Formula & Symmetry & Theory & Volume [Å³/atom] \\
\hline
Rb$_2$Sn$_2$S$_5$ & C2/c & r2SCAN+rVV10 & 27.5 \\